Simulation summary

AlPO4 (P2_1) by DFT-r2SCAN => electron density-of-states effective mass 0.57 mₑ, Nc at 300 K 1.1e+19 cm⁻³, energy separation between the two lowest conduction bands 2.11 eV, valence-band hole effective mass 3.4 mₑ, density of states effective mass of holes 7.5 mₑ, effective density of states for holes at T = 300 K 5.2e+20 cm⁻³
Sr3Ce(CO3)3(PO4) (R3m) by r2SCAN+U => electron density-of-states effective mass 24 mₑ, Nc at 300 K 2.9e+21 cm⁻³, spacing of the two lowest conduction bands in the spin channel of the CBM 0.03 eV, spin splitting between the conduction band edges 0.89 eV, density of states effective mass of holes 26 mₑ, effective density of states for holes at T = 300 K 3.4e+21 cm⁻³